Calculated properties

Q: What does RPBE on r²SCAN+rVV10 geometries give for a shorted capacitor of wurtzite Al0.67Sc0.33N (0001) on Mo(110) and under Ti-ended TiN(111) (8 cation planes thick, ordered alloy with zigzag chains of the rarer cation, bcc Mo and rock-salt TiN strained to fit the film, abrupt single-domain model, polarized toward the top interface) (remark: the same calculation in HSE06 missed its lab check; the top electrode is strained by up to 5.6%)?
A: The n-type Schottky barrier with polarisation pointing away from the interface is 0.98 eV, the n-type SBH (polarization into the interface) is 1.61 eV, the hole injection barrier at the electrode from which the polarization points away is 2.08 eV and the hole Schottky barrier height with polarization pointing toward the interface is 1.44 eV.

Task: estimate the hybrid DFT (HSE06) result for the Nb_Hf–Fᵢ pair in monoclinic HfO₂ [P2₁/c] (in its lowest form at each charge) (remark: not checked against measurements).
Answer: (+/0) thermodynamic transition level above the valence band edge 1.01 eV, pressure coefficient of the (+1/0) charge transition level with respect to the valence band edge 15 meV/GPa and pressure dependence of the (+1/0) level depth below E_C, d(E_C − E_T)/dP -15 meV/GPa

Task: estimate the DD-PBE0 on r²SCAN geometries result for an extra Y atom in fluorosilicate glass (SiOF) with 7% F (mean over cells' lowest sites) (remark: not checked against measurements; the glass is a bond-switching model; charge or spin leaves the guest in some cells).
Answer: (+/0) thermodynamic transition level above the valence band edge 8.23 eV

Q: What does r²SCAN on r²SCAN+rVV10 geometries give for the reaction Si-Si + HCl → Si-Cl + H-Si of one molecule with one Si-Si bond in SiN:H (Si-rich, amorphous, H content 13 at.%, model Si₅₂N₅₆H₁₆) (lowest found in a search over such bonds) (remark: the same calculation in r2SCAN+rVV10 missed its lab check on reaction energies; the glass is a bond-switching model)?
A: The energy change on reaction, starting from the free gas and the gas-free glass (negative when favoured) is -0.72 eV.

Task: estimate the r²SCAN+rVV10 result for the band of the O-C stretch of CH3 bonded to O (mixed with the Si-O stretch of O bonded to C and Si; 3 modes per cell) at the reacting site after the step O-H* + Si(nPr)(OMe)3 → O-Si(OMe)3* + C3H8 on amorphous SiO₂ with 4.1 OH/nm² (1.5 nm² cell) (remark: such values missed their lab check in r2SCAN+rVV10; one small patch, and a learned potential made the glass; the product may have lower forms).
Answer: intensity-weighted band center in the harmonic approximation 1089 cm⁻¹ and ν̃_harm with H replaced by ²H 1107 cm⁻¹

Task: estimate the HISS result for an Sb-for-Si substitution at a Si dangling bond with three N back-bonds near the interface of Si₃N₄ on polar Al₀.₂₅Ga₀.₇₅N surfaces (5.1 Å into the amorphous Si3N4 from interface 2, the N face, (000-1), of Al0.25Ga0.75N against Si3N4) (remark: one site in one model; its depth differs with its charge; the same calculation in HSE06 missed its lab check).
Answer: energy of the 0/-1 transition level relative to the valence-band edge of Al₀.₂₅Ga₀.₇₅N 3.21 eV

Task: estimate the r²SCAN-D4//ωB97X-D3(BJ) result for the gas-phase ion-pair formation e⁻ + CoCp(C2Me2)(CO) → CoCp(C2Me2)⁻ + CO⁺ + e⁻ (C2Me2: 2-butyne) (remark: not checked against measurements; the double hybrid and the other functionals disagree).
Answer: minimum energy thermochemically required for the reaction at 0 K 14.39 eV

Q: What does PBE0-D3(BJ)//ωB97X-D3(BJ) give for the gas-phase reaction WO(OH)₃F + H₂O → WO(OH)₄ + HF (remark: the same calculation in ωB97M-V missed its lab check on transition metals' reaction enthalpies)?
A: The molar reaction enthalpy Δ_rH at T = 298 K is 45.2 kJ mol⁻¹.

Task: estimate the LAK on r²SCAN geometries result for a Ga atom (bonded to 4 O; 3.54 Å from the defect) at an O vacancy (charge 0; the missing O was bonded to 3 Ga; nearest metals Ga at 1.3 Å, Ga at 1.8 Å, Ga at 2.9 Å, Zn at 3.4 Å and Ga at 3.5 Å) in a-Ga-Zn-O (cation ratio Ga:Zn = 2:1) (remark: such values missed their lab check; a learned potential made the glass; includes a lasting rearrangement of the glass).
Answer: ⁷¹Ga C_Q -25.3 MHz

Task: estimate the CCSD(T)//ωB97X-D3(BJ) result for the gas-phase dissociation Si(OMe)2(OEt) → Si(OMe)(OEt) + OCH3 (remark: not checked against measurements).
Answer: bond dissociation energy D_0 2.85 eV

Q: What does HSE06 on r²SCAN geometries give for an In atom (bonded to 5 O at 2.07 to 2.24 Å) in amorphous In-Zn oxide (In:Zn = 5:1) (defect-free, quenched sample 4) (remark: such values missed their lab check, which had only other elements; a learned potential made the glass)?
A: The C_Q(¹¹⁵In) is -225 MHz.

Q: What does DFT (r2SCAN) give for an O atom (bonded to 3 In and 1 Zn; to 3 In without the defect; 3.08 Å from the defect) at an O vacancy holding two H (charge +2; as one H on metal and a hydroxyl; the missing O was bonded to 3 In and 1 Zn; nearest metals Zn at 1.7 Å, In at 2.0 Å, In at 2.6 Å, In at 3.0 Å and In at 3.6 Å) in a-In-Zn-O (cation ratio In:Zn = 1:3) (remark: such values missed their lab check; a learned potential made the glass)?
A: The ¹⁷O quadrupolar coupling constant C_Q is 3.36 MHz and the quadrupolar asymmetry is 0.30.

Q: What does DFT (r2SCAN) give for InN (space group P63mc) with 2.78% Si occupancy of the In sites (8.9×10²⁰ Si atoms per cm³) (periodic array of neutral dopants, at the undoped r2SCAN lattice, no spin-orbit coupling) (remark: the same calculation in HSE06 missed its lab check)?
A: The optical gap widening in a charged cell of the undoped host with as many extra electrons and a uniform positive background is 1.728 eV, the m*_opt (undoped host + jellium, same electron concentration) is 0.427 m_e and the Drude plasma frequency of the pristine host with the same electron concentration and a uniform compensating background is 1.70 eV.

Q: What does rev-vdW-DF2 give for an ordered monolayer of the phosphonic acid C12H11O3P (R-PO(OH)2 → RPO3H* + ½ H2, R = biphenyl-4-yl) on bare Au(111) (4.58 molecules per nm², 2 per cell) (remark: this kind of calculation missed its lab check; such tilts were far too large; without the herringbone reconstruction)?
A: The mean polar angle of the tail axes w.r.t. the surface normal is 1 deg.

Q: What does transition-state theory on r²SCAN+rVV10 give for the etch step CH2F2(g) → CH2F (on 1 Ge) + F (on 1 Si) (CH2F2 breaking its C-F bond) on adsorbate-free Si₀.₅Ge₀.₅(100)-p(2×2) (buckled dimers) (1.22 nm² cell) (remark: not checked against measurements; one random arrangement of the alloy)?
A: The log10 of the reaction rate per free site in s⁻¹ from the gas phase at 1 Torr and 25 °C is 1.9, the log10 of the reaction rate per free site in s⁻¹ from the gas phase at 1 Torr and 250 °C is 1.7, the log10 of the reaction rate per free site in s⁻¹ from the gas phase at 1 Torr and 600 °C is 1.9, the decadic logarithm of the barrier-crossing rate constant in s⁻¹ from the adsorbed state at 25 °C is 7.9, the decadic logarithm of the barrier-crossing rate constant in s⁻¹ from the adsorbed state at 250 °C is 9.4 and the decadic logarithm of the barrier-crossing rate constant in s⁻¹ from the adsorbed state at 600 °C is 10.2.

Q: What does r²SCAN+rVV10 give for one Ne atom in amorphous-phase Ta₂O₅ (at one cell's lowest site, centred 3.07 Å from the nearest atom of the undisturbed glass, closest contact Ne to O 3.07 Å, at rest) (remark: a learned potential made the glass)?
A: The guest harm. vib. freq. (highest, glass fixed) is 50 cm⁻¹, the rigid-host harmonic frequency ω of guest mode 2 (in descending order of frequency) is 50 cm⁻¹ and the 3rd highest harmonic frequency of the guest (host atoms fixed) is 30 cm⁻¹.